Calculated properties

With a mean-field microkinetic model on optB88-vdW//rev-vdW-DF2 (worse than guessing on published processes), we obtain for thermal ALD of HfSi films on a (210)-oriented, Si-terminated HfSi substrate (b < c < a) by successive exposures to HfCl4 and SiH3Cl (doses: 10 Pa for 2 s then 100 Pa for 10 s, with 5 s purges) (remark: this model missed its lab check; some by-products' volatility is assumed; no growth of HfSi; that may be false, as this functional puts deposition too far uphill) a net areal density of Hf atoms added per cycle at 100 °C of 0.00 atoms/nm², a net areal density of Si atoms added per cycle at 100 °C of 0.00 atoms/nm², a net areal density of Hf atoms added per cycle at 200 °C of 0.00 atoms/nm², a net areal density of Si atoms added per cycle at 200 °C of 0.00 atoms/nm², a net areal density of Hf atoms added per cycle at 300 °C of 0.00 atoms/nm² and a net areal density of Si atoms added per cycle at 300 °C of 0.00 atoms/nm².